We ran B2GP-PLYP-D3(BJ)//ωB97X-D3(BJ) on the gas-phase dissociation AsH(tBu) → As(tBu) + H (remark: not checked against measurements) and found that its bond dissociation energy at 0 K is 2.84 eV.
When the gas-phase dissociation HfCl2(OtBu) → HfCl2 + OtBu is calculated with r2SCAN-D4//ωB97X-D3(BJ) (remark: not checked against measurements), the bond dissociation energy at 0 K is 5.47 eV.